Calculated properties

1. HfN (Fm-3m), randomly placed H atoms on N sites, 5.8 per 100 lattice sites, or 12% of the N sites: r2SCAN on PBEsol geometries approximate Hf share of the projected DOS at the Fermi level 84 %, approximate N share of the projected DOS at the Fermi level 16 %, approximate H share of the projected DOS at the Fermi level 0.0 %
2. TiN (Fm$\bar{3}$m), H randomly substituted for N, 12.0 per 100 lattice sites, or 24% of the N sites: r2SCAN on PBEsol geometries approximate Ti share of the projected DOS at the Fermi level 93 %, approximate N share of the projected DOS at the Fermi level 7 %, approximate H share of the projected DOS at the Fermi level 0.0 %
3. TiC (Fm$\bar{3}$m), H randomly substituted for C, 12.0 per 100 lattice sites, or 24% of the C sites: r2SCAN on PBEsol geometries approximate Ti share of the projected DOS at the Fermi level 94 %, approximate C share of the projected DOS at the Fermi level 6 %, approximate H share of the projected DOS at the Fermi level 0.0 %
4. LuSi (Cmcm), Lu lattice sites left vacant at random, 6.2 per 100 lattice sites, or 12% of the Lu sites: r2SCAN on PBEsol geometries approximate Lu share of the projected DOS at the Fermi level 85 %, approximate Si share of the projected DOS at the Fermi level 15 %
5. RuAl (Pm$\bar{3}$m), Ru randomly substituted for Al, 2.8 per 100 lattice sites, or 6% of the Al sites: r2SCAN on PBEsol geometries (remark: run without spin, though such a defect may be magnetic) approximate Ru share of the projected DOS at the Fermi level 100 %, approximate Al share of the projected DOS at the Fermi level 0.0 %
6. Cu (Fm$\bar{3}$m), P randomly substituted for Cu, 2.9 per 100 lattice sites: r2SCAN on PBEsol geometries approximate Cu share of the projected DOS at the Fermi level 98 %, approximate P share of the projected DOS at the Fermi level 2 %
7. Cu$_3$Al (Pmmn), Cu lattice sites left vacant at random, 6.2 per 100 lattice sites, or 8% of the Cu sites: r2SCAN on PBEsol geometries (remark: a cell changed shape, which a film might not allow) approximate Al share of the projected DOS at the Fermi level 12 %, approximate Cu share of the projected DOS at the Fermi level 89 %
8. NiSi (Pnma), C randomly substituted for Si, 12.0 per 100 lattice sites, or 24% of the Si sites: r2SCAN on PBEsol geometries (remark: many defects may have changed form on relaxing; not fully relaxed) approximate Ni share of the projected DOS at the Fermi level 80 %, approximate Si share of the projected DOS at the Fermi level 13 %, approximate C share of the projected DOS at the Fermi level 7 %